1. InGaZnO4 (amorphous), Zn atom (with a share of the trapped electrons; neighbours O at 1.85, 1.88 and 1.95 Å; nearest metal In at 2.89 Å; 3.29 Å from the defect) at an O vacancy (charge 0; the missing O was bonded to 2 Ga and 1 Zn; nearest metals In at 2.1 Å, Zn at 2.1 Å, Ga at 2.2 Å, Ga at 2.9 Å and In at 3.2 Å): r²SCAN (remark: not checked against measurements; a learned potential made the glass; with the core hole its sign may differ) initial-state Zn 1s core-level binding energy shift relative to the Zn average in the defect-free film 0.66 eV, initial-state Zn 1s core-level shift (CLS) from the same atom's binding energy in the pristine structure 0.46 eV
2. amorphous Ga-Zn oxide (Ga:Zn = 1:5), Zn atom (bonded to 4 O; 3.18 Å from the defect) at interstitial H (charge -1; as H on metal; nearest metals Zn at 1.6 Å, Zn at 1.7 Å, Zn at 3.2 Å, Zn at 3.2 Å and Zn at 3.2 Å): r²SCAN (remark: not checked against measurements; a learned potential made the glass; usually not the lowest form at this charge; without the cell's charged background, about 0.2 eV higher per unit of positive charge; with the core hole its sign may differ) initial-state Zn 1s core-level binding energy shift relative to the Zn average in the defect-free film -0.07 eV, initial-state Zn 1s core-level shift (CLS) from the same atom's binding energy in the pristine structure -0.07 eV
3. amorphous 5:1:6 indium-gallium-zinc oxide, Zn atom (bonded to 3 O and 1 H; to 4 O without the defect; 1.65 Å from the defect) at an O vacancy holding one H (charge -1; as H on metal; the missing O was bonded to 2 In and 2 Zn; nearest metals Zn at 2.0 Å, Zn at 2.1 Å, In at 2.1 Å, In at 2.3 Å and In at 3.7 Å): r²SCAN (remark: not checked against measurements; a learned potential made the glass; metals trap two of the electrons, and in HSE06 such forms are almost never as stable as charge +1; includes a lasting rearrangement of the glass; without the cell's charged background, about 0.2 eV higher per unit of positive charge; with the core hole its sign may differ) initial-state Zn 1s core-level binding energy shift relative to the Zn average in the defect-free film 0.88 eV, initial-state Zn 1s core-level shift (CLS) from the same atom's binding energy in the pristine structure 0.65 eV
4. amorphous 1:1:4 indium-gallium-zinc oxide, Zn atom (bonded to 5 O; 3.52 Å from the defect) at an O vacancy holding one H (charge +1; as H on metal; the missing O was bonded to 1 In, 1 Ga and 1 Zn; nearest metals In at 1.8 Å, Zn at 2.5 Å, Ga at 2.6 Å, In at 3.2 Å and Zn at 3.4 Å): r²SCAN (remark: not checked against measurements; a learned potential made the glass; without the cell's charged background, about 0.2 eV higher per unit of positive charge; with the core hole its sign may differ) initial-state Zn 1s core-level binding energy shift relative to the Zn average in the defect-free film -0.02 eV, initial-state Zn 1s core-level shift (CLS) from the same atom's binding energy in the pristine structure 0.07 eV